{"compound": "orthorhombic BaNi₅B₂", "space_group": "No. 71", "method": "DFT (r2SCAN)", "density [g/cm³]": 7.58, "cohesive energy [eV/atom]": 4.83, "states at Fermi level [per eV per atom]": 0.357}
{"compound": "kesterite Cu₂ZnSiTe₄", "method": "DFT (r2SCAN)", "density [g/cm³]": 5.71, "cohesive energy [eV/atom]": 3.11, "expt.": "Cu2ZnSiTe4 (stannite, I-42m): density 5.77 g/cm³ (300 K, X-ray)"}